First-principles data

At the DFT (PBEsol) level, Ta diffusion in the Cu bulk (remark: the same calculation in r2SCAN missed its lab check) shows a Ta_Cu–V_Cu pair migration barrier of 0.75 eV.